r2SCAN predicts that InSiTe3 in P-31m (-2.4% uniaxial strain along [1-100]) has a theoretical bandgap energy of 0.68 eV.
N12 predicts that titanium indium oxide (Ti6In2O) in P-3m1 has a theoretical bandgap energy of 0.00 eV.
HSE06 gives CdMg3SeTe3 in P3m1 a theoretical bandgap energy of 2.19 eV.
r²SCAN0 gives Li4OI2 in I4/mmm a theoretical bandgap energy of 6.53 eV.
r²SCAN+rVV10 gives SrNiF6 in R-3m (-1.5% biaxial strain in the (11-20) plane) a theoretical bandgap energy of 2.08 eV.
r²SCAN+D3(BJ) gives cadmium oxide (CdO) in Pnma (on the lattice of HgO) (remark: doubtful: the gap is so narrow that the bands may be crossed or inverted) a theoretical bandgap energy of 0.04 eV. As measured, unstrained CdO (Fm-3m) has an optical gap of 2.5 eV.
HISS+SOC predicts that Ta2O5 in Cmmm (+1.2% shear strain between [100] and [010]) has a theoretical bandgap energy of 4.37 eV. When unstrained Ta2O5 (phase not stated) is measured, the band gap is 4.0 eV.
DD-r²SCANH gives ScSb2Se2S2Br in C2/m (-2% uniaxial strain along [010]) a theoretical bandgap energy of 2.07 eV.